DFT results

an optimally tuned hybrid (PBE-based) predicts that CuCdZnAlTe4 [Pc] has a tuned short-range exact-exchange mixing parameter of 32.4 % and a Wannier spread Ω of the orbital used for tuning of 3.40 Å².